Ti2Sn3Se10 [C2/m]
functional: r2SCAN+D3(BJ)
calculated bandgap: 0.00 eV

PdTl2Cl6 [Fm-3m, no. 225]
functional: rSCAN
remark: doubtful
orientationally averaged effective hole mass (harmonic average): 2.325 m_0

C3Se2Cl4 [P21/m, no. 11], V_C[0] defect (next to 2 C), 36-atom cell, from the pure elements
functional: HSE06+D3(BJ)
remark: doubtful: it includes the strain energy of another functional's geometry
energy of formation: 2.17 eV

SrAu2Ga2 [Cmme], Ge substituting for Ga (5-fold site), 1 in 12
functional: DFT (LDA)
electronic DOS in a window of about ±0.4 eV centered on the Fermi energy: 0.420 states/eV per atom

ordered Ba0.5Sr0.25Ca0.25 [P4/mmm, no. 123], La_Sr defect, 1 in 8
functional: BLYP
electronic DOS in a window of about ±0.4 eV centered on the Fermi energy: 1.329 states/eV per atom

In2B2PAs3 [Cm], (010) surface, 5.6 Å film
functional: DFT-HSE06
calculated bandgap: 0.50 eV

AgZnGaSe3(010) surface [Cm, no. 8], 4.0 Å film
functional: DFT-PBEsol
calculated direct band gap: 1.825 eV

Ag2CuAlSe4 [I-4, no. 82]
functional: DFT (LDA)
electronic DOS in a window of about ±0.4 eV centered on the Fermi energy: 0.610 states/eV per atom

Hf3Ru2Ir(101) surface [P4/mmm, no. 123], 9.2 Å film
functional: DFT-r2SCAN
electronic DOS in a window of about ±0.2 eV centered on the Fermi energy: 0.522 states/eV per atom

LiSr2RuO6(100) surface [I4/m, no. 87], 5.4 Å film
functional: DFT (LDA)
maximum local spin moment: 0.845 Bohr magnetons

Ba2CdPoO6 [Fm-3m, no. 225]
functional: DFT-r2SCAN
unit-cell parameter a: 8.540 Å

Y5Ru2Au [Fmmm, no. 69], Pd_Au defect, 1 in 4
functional: DFT-PBEsol
electronic DOS in a window of about ±0.4 eV centered on the Fermi energy: 0.796 states/eV per atom

ordered Hf2.5Zr0.5PAs [Amm2, no. 38]
functional: DFT-PBEsol
formation enthalpy: -0.89 eV atom⁻¹

MgAu8Ga2(100) surface [C2/m, no. 12], 14.2 Å film
functional: DFT-PBEsol
vacuum work function: 4.63 eV

InGaZnO4 [R3m, no. 160], S_i[0] defect, 28-atom cell
functional: DFT-HSE06
calculated width of the largest electronic gap close to EF: 2.256 eV
calculated highest occupied to lowest unoccupied eigenvalue gap: 2.256 eV
experiment: undoped InGaZnO4 (R-3m): band gap 3.5 eV (single crystal)

BaCu2InS4 [I-42m, no. 121], In_Ba[0] defect, 32-atom cell, from the pure elements
functional: DFT-PBEsol
energy of formation: 4.09 eV